Computed values

rev-vdW-DF2 run on Ti(CH3CH(CH3)O)4 adsorbed on Al-terminated γ-TiAl(110) (remark: this method missed its lab check on binding energies) finished: free energy of adsorption with harmonic vibrational contributions at 200 °C and 10 Pa = -1.37 eV, free energy of adsorption with harmonic vibrational contributions at 300 °C and 10 Pa = -0.98 eV, free energy of adsorption with harmonic vibrational contributions at 400 °C and 10 Pa = -0.59 eV
optB88-vdW//rev-vdW-DF2 run on Rh(111) with adsorbed HCl (remark: the same calculation in rev-vdW-DF2 missed its lab check on binding energies) finished: free energy of adsorption with harmonic vibrational contributions at 200 °C and 10 Pa = 0.59 eV, free energy of adsorption with harmonic vibrational contributions at 300 °C and 10 Pa = 0.78 eV, free energy of adsorption with harmonic vibrational contributions at 400 °C and 10 Pa = 0.96 eV
RPBE//rev-vdW-DF2 run on MoOCl2 adsorbed on Mo(110) (remark: the same calculation in rev-vdW-DF2 missed its lab check on binding energies; some starts fell apart, so it may be short-lived) finished: free energy of adsorption with harmonic vibrational contributions at 200 °C and 10 Pa = -1.85 eV, free energy of adsorption with harmonic vibrational contributions at 300 °C and 10 Pa = -1.56 eV, free energy of adsorption with harmonic vibrational contributions at 400 °C and 10 Pa = -1.27 eV
optB88-vdW//rev-vdW-DF2 run on Ru(10-11) with adsorbed CH₄ (remark: the same calculation in rev-vdW-DF2 missed its lab check on binding energies) finished: free energy of adsorption with harmonic vibrational contributions at 200 °C and 10 Pa = 0.65 eV, free energy of adsorption with harmonic vibrational contributions at 300 °C and 10 Pa = 0.81 eV, free energy of adsorption with harmonic vibrational contributions at 400 °C and 10 Pa = 0.98 eV
r²SCAN+rVV10//rev-vdW-DF2 run on Al(CH3CH(CH2)CH3)2(N(CH3)2) adsorbed on Al/Sc-terminated Al3Sc(111) (remark: the same calculation in rev-vdW-DF2 missed its lab check on binding energies) finished: free energy of adsorption with harmonic vibrational contributions at 200 °C and 10 Pa = -0.51 eV, free energy of adsorption with harmonic vibrational contributions at 300 °C and 10 Pa = -0.19 eV, free energy of adsorption with harmonic vibrational contributions at 400 °C and 10 Pa = 0.13 eV
rev-vdW-DF2 run on CH₃CHO on δ-Ni₂Si(100), Ni-terminated, in the b < a < c axis setting (remark: this method missed its lab check on binding energies) finished: free energy of adsorption with harmonic vibrational contributions at 200 °C and 10 Pa = 0.28 eV, free energy of adsorption with harmonic vibrational contributions at 300 °C and 10 Pa = 0.53 eV, free energy of adsorption with harmonic vibrational contributions at 400 °C and 10 Pa = 0.77 eV
rev-vdW-DF2 run on HCl adsorbed on Si-terminated MnP-type RhSi(011) (axes b < a < c) (remark: this method missed its lab check on binding energies) finished: free energy of adsorption with harmonic vibrational contributions at 200 °C and 10 Pa = 0.63 eV, free energy of adsorption with harmonic vibrational contributions at 300 °C and 10 Pa = 0.82 eV, free energy of adsorption with harmonic vibrational contributions at 400 °C and 10 Pa = 1.02 eV
r²SCAN+rVV10//rev-vdW-DF2 run on SiCl₃CH₃/CoSi(100) with mixed Co/Si termination (remark: the same calculation in rev-vdW-DF2 missed its lab check on binding energies; an adsorbed state has a lower form, perhaps behind a barrier; the slab's lower magnetic state isn't used) finished: free energy of adsorption with harmonic vibrational contributions at 200 °C and 10 Pa = 0.45 eV, free energy of adsorption with harmonic vibrational contributions at 300 °C and 10 Pa = 0.70 eV, free energy of adsorption with harmonic vibrational contributions at 400 °C and 10 Pa = 0.94 eV
rev-vdW-DF2 run on CH3 adsorbed on Ru/Si-terminated CsCl-type RuSi(110) (remark: this method missed its lab check on binding energies) finished: free energy of adsorption with harmonic vibrational contributions at 200 °C and 10 Pa = -0.65 eV, free energy of adsorption with harmonic vibrational contributions at 300 °C and 10 Pa = -0.43 eV, free energy of adsorption with harmonic vibrational contributions at 400 °C and 10 Pa = -0.21 eV
rev-vdW-DF2 run on Cu(111) with adsorbed AlHCl₂ (remark: this method missed its lab check on binding energies) finished: free energy of adsorption with harmonic vibrational contributions at 200 °C and 10 Pa = -0.20 eV, free energy of adsorption with harmonic vibrational contributions at 300 °C and 10 Pa = 0.04 eV, free energy of adsorption with harmonic vibrational contributions at 400 °C and 10 Pa = 0.29 eV
r²SCAN+rVV10//rev-vdW-DF2 run on surface-bound SiF₄ on silicon-terminated tetragonal MoSi₂(112) (remark: the same calculation in rev-vdW-DF2 missed its lab check on binding energies) finished: free energy of adsorption with harmonic vibrational contributions at 200 °C and 10 Pa = 0.81 eV, free energy of adsorption with harmonic vibrational contributions at 300 °C and 10 Pa = 1.02 eV, free energy of adsorption with harmonic vibrational contributions at 400 °C and 10 Pa = 1.22 eV
optB88-vdW//rev-vdW-DF2 run on CH₂NH adspecies on the Si termination of CoSi₂(111) (remark: the same calculation in rev-vdW-DF2 missed its lab check on binding energies) finished: free energy of adsorption with harmonic vibrational contributions at 200 °C and 10 Pa = -0.21 eV, free energy of adsorption with harmonic vibrational contributions at 300 °C and 10 Pa = 0.07 eV, free energy of adsorption with harmonic vibrational contributions at 400 °C and 10 Pa = 0.34 eV